r²SCAN+rVV10 gives palladium phosphide sulfide in Pbcn a shortest P–S bond length of 2.12 Å and a shortest Pd–P bond length of 2.29 Å. HSE06 with spin–orbit coupling gives electrons in SrBi2ZrO6 in R3 a Seebeck coefficient S at T = 900 K and doping concentration 1e+18 cm⁻³ of -719 μV/K, a Seebeck coefficient S at T = 900 K and doping concentration 1e+19 cm⁻³ of -521 μV/K, a Seebeck coefficient S at T = 900 K and doping concentration 1e+20 cm⁻³ of -324 μV/K and a Seebeck coefficient S at T = 900 K and doping concentration 1e+21 cm⁻³ of -134 μV/K. DFT (r2SCAN) gives α-copper(II) orthovanadate in P-1 (calculated at 300 K) a lattice thermal conductivity of 3.9 W/(m·K), a κ_lat without phonon-isotope scattering of 3.9 W/(m·K), a lattice thermal conductivity at a grain size of 100 nm of 3.1 W/(m·K), a phonon thermal diffusivity Dph of 1.5 mm²/s, a ρc_v of 2.59 MJ/(m³ K) and an anharmonic phonon linewidth as a percentage of phonon frequency (weighted by heat capacity) of 2.5. r²SCAN+rVV10 and r²SCAN predicts that InPSeS3 in P1 has a longitudinal e_max of 0.24 C/m², a highest longitudinal piezoelectric charge constant d of 7.3 pC/N, a maximum piezoelectric strain constant in shear of 19.6 pC/N, a hydrostatic piezoelectric strain coefficient (magnitude) of 2.3 pC/N, a largest longitudinal piezoelectric voltage constant of 84.7 mV m/N and a (k_t²)_max of 1.5 %. r²SCAN+U+rVV10 gives Cs6Fe2O5 in Cm a cell volume per atom of 25.1 Å3/atom. r²SCAN+U gives Co2TeO3 in C2/c (calculated at 300 K) a wavenumber below which modes carry 50% of the heat in a polycrystal with 100 nm grains of 51 cm^-1 and a wavenumber below which modes carry 90% of the heat in a polycrystal with 100 nm grains of 161 cm^-1. r²SCAN with spin–orbit coupling gives FeSbSe in P21/c (remark: The undoped crystal's own electrons and holes change the coefficient by 10 μV/K or more up to 10¹⁹ per cm³ at 600 K and up to 10²⁰ at 900 K, and the second set's often at heavier doping and lower temperature too. Those values, of which some even have their sign reversed, hang on the gap, and on giving electrons and holes the same relaxation time. r2SCAN usually makes a gap too narrow) a Seebeck coefficient S of the undoped material in its most conductive direction at 600 K of -279 μV/K, a Seebeck coefficient S of the undoped material in its most conductive direction at 900 K of -270 μV/K, an intrinsic Seebeck coefficient along the second most conductive axis at 600 K of 131 μV/K, an intrinsic Seebeck coefficient along the second most conductive axis at 900 K of -20 μV/K, a thermoelectric power of the undoped crystal along its least conducting principal axis at 600 K of -6 μV/K and a thermoelectric power of the undoped crystal along its least conducting principal axis at 900 K of -169 μV/K. HSE06 with spin–orbit coupling gives conduction electrons in hafnium disulfide in P21/m a peak τ-scaled power factor σS²/τ at 300 K under the constraint abs(S) ≥ 100 μV K⁻¹ of 4.3 ×10¹⁰ W/(m K² s) and a peak τ-scaled power factor σS²/τ at 600 K under the constraint abs(S) ≥ 100 μV K⁻¹ of 25 ×10¹⁰ W/(m K² s). r²SCAN with spin–orbit coupling gives p-type conduction in CdSnSbP in Cc (remark: The undoped crystal's own electrons and holes change the coefficient by 10 μV/K or more up to 10¹⁸ per cm³ at 600 K and up to 10¹⁹ at 900 K, and the second set's often at heavier doping and lower temperature too. Those values, of which some even have their sign reversed, hang on the gap, and on giving electrons and holes the same relaxation time. r2SCAN usually makes a gap too narrow. HSE06 gives these bands a gap of 0.56 eV) a Seebeck coefficient S at T = 300 K and doping concentration 1e+18 cm⁻³ of 341 μV/K, a Seebeck coefficient S at T = 300 K and doping concentration 1e+19 cm⁻³ of 184 μV/K, a Seebeck coefficient S at T = 300 K and doping concentration 1e+20 cm⁻³ of 95 μV/K and a Seebeck coefficient S at T = 300 K and doping concentration 1e+21 cm⁻³ of 37 μV/K. r²SCAN+U gives bismuth nickelate in R3 (calculated at 600 K) a frequency ω at which the normalized cumulative κL reaches 50% of 46 cm^-1 and a frequency ω at which the normalized cumulative κL reaches 90% of 95 cm^-1. r²SCAN with spin–orbit coupling predicts that tantalum dioxide in Pbca (remark: The undoped crystal's own electrons and holes change the coefficient by 10 μV/K or more up to 10²¹ per cm³ at 300 K, up to 10²¹ at 600 K and up to 10²¹ at 900 K, and the second set's often at heavier doping and lower temperature too. Those values, of which some even have their sign reversed, hang on the overlap, and on giving electrons and holes the same relaxation time. r2SCAN can close a real gap. HSE06 gives these bands a gap of 0.45 eV) has a relaxation-time-normalized electrical conductivity of the undoped crystal parallel to the a axis at 300 K of 2.3 ×10¹⁸ per Ω m s, a relaxation-time-normalized electrical conductivity of the undoped crystal parallel to the a axis at 600 K of 4.7 ×10¹⁸ per Ω m s, a relaxation-time-normalized electrical conductivity of the undoped crystal parallel to the a axis at 900 K of 7.7 ×10¹⁸ per Ω m s, an intrinsic b-axis conductivity per unit relaxation time (σb/τ) at T = 300 K of 5.4 ×10¹⁸ per Ω m s, an intrinsic b-axis conductivity per unit relaxation time (σb/τ) at T = 600 K of 11 ×10¹⁸ per Ω m s and an intrinsic b-axis conductivity per unit relaxation time (σb/τ) at T = 900 K of 17 ×10¹⁸ per Ω m s. DFT (r2SCAN) predicts that Y2Cu2O2SeS in P4mm (remark: signs depend on the cell's orientation) has a SHG tensor component d33 of -1.19 pm/V and a SHG tensor component d31 of -0.68 pm/V.